Calculated properties

According to r²SCAN, AlAg5Mg2 (Pbam) has a density of 7.43 g/cm³, an energy above competing phases of 10 meV/atom, a cohesive energy of 2.81 eV/atom and a states at Fermi level of 0.25 per eV per atom.
According to r²SCAN, In3ZrMg2 (P4/mmm) has a density of 6.02 g/cm³, an energy above competing phases of 93 meV/atom, a cohesive energy of 2.92 eV/atom and a states at Fermi level of 0.59 per eV per atom.
At the r²SCAN level, HfLuN2 (R-3m) shows a density of 12.90 g/cm³, an energy above competing phases of -9 meV/atom, a cohesive energy of 7.09 eV/atom and a states at Fermi level of 0.21 per eV per atom.
At the r²SCAN+rVV10 level, GeTe2 (I-42d) shows a density of 5.36 g/cm³, an energy above competing phases of 25 meV/atom and a cohesive energy of 3.04 eV/atom.
At the r²SCAN+U level, Li3Ni5O10 (P1) shows a density of 4.76 g/cm³ and an energy above competing phases of 40 meV/atom.
According to r²SCAN+U, InCu23Lu24O72 (P-1) has a density of 8.77 g/cm³ and an energy above competing phases of 80 meV/atom.
According to r²SCAN+rVV10, Rb3TaO8 (I-42m) has a density of 4.82 g/cm³, an energy above competing phases of 95 meV/atom and a cohesive energy of 4.42 eV/atom.
According to r²SCAN+rVV10, Al2BaSb2O7 (R32) has a density of 4.46 g/cm³, an energy above competing phases of 28 meV/atom and a cohesive energy of 5.51 eV/atom.
According to optB86b-vdW, Nb2LiTe4 (P3m1) has a density of 6.47 g/cm³, an energy above competing phases of 64 meV/atom and a states at Fermi level of 0.67 per eV per atom.
According to r²SCAN, Al2InDy5 (I4/mcm) has a density of 7.43 g/cm³, an energy above competing phases of 5 meV/atom and a states at Fermi level of 0.78 per eV per atom.
At the r²SCAN level, SrCs2Te2 (Ibam) (no spin) shows a density of 3.71 g/cm³ and a cohesive energy of 3.02 eV/atom.
At the r²SCAN level, AlGaMn (Amm2) shows a density of 5.16 g/cm³, an energy above competing phases of 59 meV/atom, a cohesive energy of 3.39 eV/atom and a states at Fermi level of 0.43 per eV per atom.
According to r²SCAN, TaHf2Si2 (P4/mbm) has a density of 11.54 g/cm³, an energy above competing phases of -27 meV/atom, a cohesive energy of 6.84 eV/atom and a states at Fermi level of 0.31 per eV per atom.
At the PBE0 level, ZnCa7F16 (Fm-3m) (no spin) shows a density of 3.41 g/cm³.
At the r²SCAN+rVV10 level, rock salt YP (Fm-3m) shows a density of 4.38 g/cm³, a cohesive energy of 5.83 eV/atom and a states at Fermi level of 0.077 per eV per atom. Measurements on YP (Fm-3m) find a density of 4.32 g/cm³ (X-ray) and a cohesive energy of 1051 kJ/mol (heats of formation).
At the r²SCAN level, h-RuZrAs shows a density of 9.01 g/cm³, an energy above competing phases of 7 meV/atom, a cohesive energy of 5.90 eV/atom and a states at Fermi level of 0.79 per eV per atom.
According to r²SCAN, Nb3Gd12PO28 (C2/m) has a density of 7.51 g/cm³, an energy above competing phases of 61 meV/atom and a cohesive energy of 6.88 eV/atom.
At the r²SCAN level, Zr22InSb (P-6m2) (no spin) shows a density of 6.71 g/cm³, a cohesive energy of 5.52 eV/atom and a states at Fermi level of 0.787 per eV per atom.
According to r²SCAN, Pd6CaAs (Fm-3m) has a density of 9.81 g/cm³, a cohesive energy of 4.03 eV/atom and a states at Fermi level of 0.565 per eV per atom.
According to r²SCAN, SnCa2O4 (Pbca) has a density of 4.61 g/cm³, an energy above competing phases of 44 meV/atom and a cohesive energy of 5.35 eV/atom.
At the r²SCAN+rVV10 level, TmNaTe2 (R-3m) shows a density of 6.12 g/cm³ and an energy above competing phases of -109 meV/atom.
According to r²SCAN, Ba3Sm2WO9 (Immm) has a density of 7.03 g/cm³ and an energy above competing phases of 54 meV/atom.
At the r²SCAN level, AlFe3Mn4 (C2/m) shows a density of 6.58 g/cm³, an energy above competing phases of 87 meV/atom, a cohesive energy of 3.82 eV/atom and a states at Fermi level of 0.48 per eV per atom.
According to PBEsol, SnNd8Ag7Cs16Br48 (Fm-3m) has a density of 4.57 g/cm³, an energy above competing phases of 62 meV/atom and a states at Fermi level of 0.18 per eV per atom.
At the r²SCAN level, KPtGe2 (Cmcm) shows a density of 7.08 g/cm³, an energy above competing phases of 60 meV/atom, a cohesive energy of 3.92 eV/atom and a states at Fermi level of 0.40 per eV per atom.
At the r²SCAN level, Bi16Gd15LaO48 (R3) shows a density of 8.60 g/cm³, an energy above competing phases of 83 meV/atom and a cohesive energy of 5.42 eV/atom.
At the r²SCAN level, MoTi2Ge6 (C222) shows a density of 7.48 g/cm³, an energy above competing phases of 46 meV/atom, a cohesive energy of 4.55 eV/atom and a states at Fermi level of 0.28 per eV per atom.
According to r²SCAN, YWB4 (Immm) has a density of 8.72 g/cm³, an energy above competing phases of 224 meV/atom, a cohesive energy of 6.55 eV/atom and a states at Fermi level of 0.30 per eV per atom.
At the r²SCAN level, HfTe5 (Cmcm) shows a density of 6.37 g/cm³, an energy above competing phases of -18 meV/atom, a cohesive energy of 3.47 eV/atom and a states at Fermi level of 0.03 per eV per atom. When it is measured, the density is 6.806 g/cm³ (298 K, pycnometry).
At the r²SCAN level, perovskite CrErO3 shows a density of 8.30 g/cm³ and an energy above competing phases of -53 meV/atom.
At the r²SCAN level, Y2ZnO4 (Fd-3m) shows a density of 5.13 g/cm³, an energy above competing phases of 196 meV/atom and a cohesive energy of 6.05 eV/atom.
At the r²SCANh level, Sc3BiO (Pm-3m) shows a density of 6.51 g/cm³ and an energy above competing phases of 290 meV/atom.